- NiPd5 (space group P4/mmm), (103) surface: r2SCAN E_surf 1.56 J m-2
- tetragonal C2PtTa2 (space group I4/mmm, #139): PBEsol atomic volume 12.1 Å^3/atom
- beta-O3Te: r2SCAN density 6.36 g cm⁻³, E_compound − E_competing phases -58 meV/atom, cohesive energy 3.63 eV/atom [experiment: density = 5.07 g/cm³]
- NaGdSi2N4 (space group I-4), (100) surface: r2SCAN E_surf 1.82 J m-2
- tetragonal MoN8Sc3Zr4 (space group I4/mmm, #139): r2SCAN (remark: the magnetic order is undecided) magnetic moment per atom 0.06 μB/atom
- Ni(HCO3)2 (space group Pbca): r2SCAN+U calculated lowest direct bandgap 4.43 eV
- rhombohedral B6Hf2Lu (space group R-3m, #166), (11-23) face: r2SCAN E_surf 2.86 J m-2
- BaSrCa5Bi2SiO6 (space group Cm): HSE06 calculated lowest direct bandgap 1.36 eV
- monoclinic Cu4Nb6Rb12Te24Zn (space group C2, #5): r2SCAN+rVV10 atomic volume 36.9 Å^3/atom
- Cu5Si (space group P21): r2SCAN H adsorption energy (r2SCAN) -0.49 eV
- tetragonal Cs2Li2SSe (space group P4/nmm, #129), (001) face: HSE06, as a correction to r2SCAN ionization energy of the lowest-energy surface (HSE06) 2.61 eV, electron affinity χ calculated with HSE06 -0.84 eV
- rhombohedral Ba4O12Te2Ti (space group R-3m, #166): r2SCAN density 5.72 g cm⁻³, cohesive energy 5.11 eV/atom
- Heusler AlCu2Hf: r2SCAN modulus of rigidity (G) 59 GPa, E-modulus 155 GPa
- orthorhombic Al3Ca (space group Cmcm, #63): r2SCAN calculated VBM–CBM gap 0.00 eV
- orthorhombic AsHf16IrO48Ti6 (space group Cmmm, #65): r2SCAN bulk modulus B 228 GPa
- orthorhombic I4MgZn (space group Pnma, #62): r2SCAN+rVV10 heat of formation -0.91 eV/atom
- SiI2 (space group P63/m), (11-20) surface: r2SCAN+rVV10 E_surf 0.06 J m-2
- monoclinic P2S9Si6 (space group C2, #5): HSE06 heat of formation -0.55 eV/atom
- RbSc3Hf2N6 (space group P63/mmc): r2SCAN density 7.11 g cm⁻³, E_compound − E_competing phases 2 meV/atom, cohesive energy 6.39 eV/atom
- orthorhombic AlLuRu (space group Pnma, #62): r2SCAN atomic volume 18.1 Å^3/atom
- orthorhombic Te (space group Pnnm, #58): r2SCAN+rVV10 magnetic moment per atom 0.00 μB/atom
- K5Bi5Te4S6 (space group P-1): r2SCAN+rVV10 density 5.32 g cm⁻³, E_compound − E_competing phases 33 meV/atom, cohesive energy 3.12 eV/atom
- Bi(SO3)F (space group P21/m): r2SCAN+rVV10 magnetic moment per atom 0.00 μB/atom
- tetragonal NaPrTe2 (space group I4_1/amd, #141): HSE06 (remark: 4f levels left out) calculated lowest direct bandgap 1.59 eV, calculated fundamental gap including spin–orbit effects 1.31 eV